- Hf2V3N5 [C2/m]: r²SCAN E_f -1.6 eV per atom
- Ba2BeIn2Se6 [Cc]: r2SCAN+rVV10 E_f -1.3 eV per atom
- LiAgCdGeS4 [I-4]: r²SCAN E_f -0.7 eV per atom
- Fe2PdPt [P4/mmm]: r²SCAN E_f -0.2 eV per atom
- TiMo2B2 [P4/mbm]: r²SCAN E_f -0.7 eV per atom
- Ta3In2C2 [R-3m]: r²SCAN E_f -0.4 eV per atom
- ZnV7O17 [P-1]: r2SCAN+U E_f -2.3 eV per atom
- MgHgSi2P4 [I-4]: r²SCAN E_f -0.3 eV per atom
- P2Te3O14 [R-3m]: r2SCAN+D4 E_f -1.4 eV per atom
- Zr24Sn7RuO64 [P-43m]: r²SCAN E_f -3.2 eV per atom
- MgCdS2 [Pna21]: r²SCAN E_f -1.2 eV per atom
- half-Heusler TiFeSb: r²SCAN E_f -0.4 eV per atom